We ran DFT-r2SCAN on Cu3NiLa3 (No. 12) and found that its field gradient Vzz (Ni) is -5.61 ×10²¹ V/m², its field gradient's asymmetry (Ni) is 0.89, its quadrupole coupling size (Ni) is 22.0 MHz and its highest NQR line (Ni) is 12.3 MHz.
When CaMg2VF8 (Cmmm) is calculated with r2SCAN+U, the field gradient Vzz (Ca) is 1.51 ×10²¹ V/m², the field gradient's asymmetry (Ca) is 0.08, the quadrupole coupling size (Ca) is 1.49 MHz, the highest NQR line (Ca) is 0.319 MHz, the field gradient Vzz (Mg) is 1.26 ×10²¹ V/m² and the field gradient's asymmetry (Mg) is 0.45.
We ran DFT-r2SCAN on AgTmS2 (No. 109) and found that its field gradient Vzz (Ag) is 5.24 ×10²¹ V/m² and its field gradient's asymmetry (Ag) is 0.49.
When C22H36N2O8S2 (P-1) is calculated with r2SCAN+rVV10, the field gradient Vzz (N) is 1.84 ×10²¹ V/m², the field gradient's asymmetry (N) is 0.10, the quadrupole coupling size (N) is 0.908 MHz, the highest NQR line (N) is 0.703 MHz, the field gradient Vzz (S) is -1.25 ×10²¹ V/m² and the field gradient's asymmetry (S) is 0.24.
When Mg5Zn (Amm2) is calculated with DFT-r2SCAN, the field gradient Vzz (Zn) is 1.54 ×10²¹ V/m², the field gradient's asymmetry (Zn) is 0.22, the quadrupole coupling size (Zn) is 4.54 MHz and the highest NQR line (Zn) is 1.35 MHz.
We ran r2SCAN+U on Ti2LaBa2O7 (No. 139) and found that its field gradient Vzz (Ba) is -1.34 ×10²¹ V/m², its field gradient's asymmetry (Ba) is 0.61, its quadrupole coupling size (Ba) is 7.67 MHz, its highest NQR line (Ba) is 4.07 MHz, its field gradient Vzz (La) is -0.99 ×10²¹ V/m² and its field gradient's asymmetry (La) is 0.43.
We ran r2SCAN+rVV10 on ScYSbTe (No. 160) and found that its field gradient Vzz (Sb) is 2.25 ×10²¹ V/m², its field gradient's asymmetry (Sb) is 0.00, its quadrupole coupling size (Sb) is 29.5 MHz, its highest NQR line (Sb) is 8.85 MHz, its field gradient Vzz (Te) is 0.98 ×10²¹ V/m² and its field gradient's asymmetry (Te) is 0.00.
When SnTaRu2 (No. 139) is calculated with DFT-r2SCAN, the field gradient Vzz (Ru) is 1.29 ×10²¹ V/m², the field gradient's asymmetry (Ru) is 0.00, the quadrupole coupling size (Ru) is 14.4 MHz, the highest NQR line (Ru) is 4.32 MHz, the field gradient Vzz (Ta) is -2.80 ×10²¹ V/m² and the field gradient's asymmetry (Ta) is 0.00.
We ran DFT-r2SCAN on RhCoRbSe3 (No. 11) and found that its field gradient Vzz (Rb) is -4.19 ×10²¹ V/m², its field gradient's asymmetry (Rb) is 0.73, its quadrupole coupling size (Rb) is 13.5 MHz, its highest NQR line (Rb) is 7.35 MHz, its field gradient Vzz (Co) is -4.14 ×10²¹ V/m² and its field gradient's asymmetry (Co) is 0.71.
When Al2IrRh (No. 123) is calculated with DFT-r2SCAN, the field gradient Vzz (Rh) is 0.83 ×10²¹ V/m², the field gradient's asymmetry (Rh) is 0.00 and the field gradient Vzz (Al) is -0.02 ×10²¹ V/m².
When Ca3Cd4ZnO8 (C2/m) is calculated with DFT-r2SCAN, the field gradient Vzz (Zn) is 7.25 ×10²¹ V/m², the field gradient's asymmetry (Zn) is 0.00, the quadrupole coupling size (Zn) is 21.4 MHz and the highest NQR line (Zn) is 6.42 MHz.
When KZnO2Cl3 (No. 14) is calculated with r2SCAN+rVV10, the field gradient Vzz (K) is 1.25 ×10²¹ V/m², the field gradient's asymmetry (K) is 0.98, the quadrupole coupling size (K) is 1.83 MHz, the highest NQR line (K) is 1.05 MHz, the field gradient Vzz (Zn) is -6.47 ×10²¹ V/m² and the field gradient's asymmetry (Zn) is 0.77.